crystal, symmetry, functional, cell volume per atom [Å³/atom]
Nb5Mo, No. 123, r2SCAN+rVV10, 17.4